We ran rev-vdW-DF2 on HfVS₃Se [P3m1, trigonal] and found that its density is 5.553 g/cm³, its nearest-neighbor distance averaged over all atoms is 2.481 Å, its a is 3.483 Å, its unit-cell edge length c is 11.51 Å and its mean V-site bond distance (CN = 6) is 2.414 Å.
When GaAlAs₂ [P3m1, trigonal] is calculated with PBEsol (remark: doubtful), the mean clamped-ion dielectric constant is 11.53 and the polarization-averaged long-wavelength refractive index is 3.396.
When In₂GaAlSb₄ [P4̄2m, tetragonal] is calculated with PBE, the a is 6.418 Å, the unit-cell edge length c is 6.454 Å, the density is 5.081 g/cm³ and the nearest-neighbor distance averaged over all atoms is 2.754 Å.
When PtIrGe [F4̄3m, cubic] is calculated with PET-OMat-S (machine-learned potential), the atomic volume is 16.4 Å³ per atom.
We ran TPSS on Ta3Co8Al [R3m] and found that its magnetization M is 0.31 μB per atom.
When ZrTiO4 [P-4m2] (at 5 GPa) is calculated with PBEsol (remark: doubtful), the hole eff. mass (directional harmonic avg.) is 1.512 mₑ.
We ran LDA on ZrNbSi₂ [Pmmm, orthorhombic] and found that its ΔH_f is -0.49 eV atom⁻¹.
When ZrVN2 [Imm2] is calculated with PBEsol, the magnetization M is 0.15 μB per atom.
When BaSnHf₂O₆ [P4/mmm, tetragonal] is calculated with PBE (remark: doubtful), the hole eff. mass (directional harmonic avg.) is 0.861 mₑ.
We ran HSE06@PBE on Ga₂B₃P₅ [Imm2, orthorhombic] (under uniaxial strain of +2.4% in the [001] direction) and found that its theoretical E_g (direct) is 1.566 eV.
When Sn₂NbTiO₆ [I4mm, tetragonal] is calculated with MS2, the density of states within about 0.2 eV of the Fermi energy is 0.211 states/eV per atom.
When a 2D slab of SnGe₂TeS₂Se₃ (cell parameters taken from SnPt₂TeS₂Se₃) is calculated with PBEsol (remark: doubtful), the E_vac − E_F is 5.65 eV.